| formula | symmetry | method | remark | bulk modulus K [GPa] | observed |
|---|---|---|---|---|---|
| wurtzite gallium(III) antimonide | P6_3mc | AM05 | - | 50 | GaSb (F-43m): bulk modulus = 56 GPa (polycrystal, 298 K) |
| InRuSn4 | I4/mcm | DFT (r2SCAN) | - | 74 | - |
| elemental sulfur | P3_121 | DFT-LDA | doubtful: it relaxed to a cell whose proportions differ from the given one's by over 8% | 26 | S (amorphous, glassy): bulk modulus = 7.9 GPa (273 K) |
| ordered Si0.5Ge0.5O2 | I-4m2 | rigid-ion Morse (force field) | - | 252 | - |
| CoPd3Cu2Sn6 | P-3m1 | MACE-MPA-0 (machine-learned potential) | - | 89 | - |
| LaWSb3 | Pbcm | SevenNet-l3i5 (machine-learned potential) | - | 67 | - |
| 2H-WSSe | - | MACE-MPA-0+D3(BJ) (machine-learned potential) | - | 60 | - |
| PtCd2 | Fm-3m | PET-OMat-S (machine-learned potential) | - | 82 | - |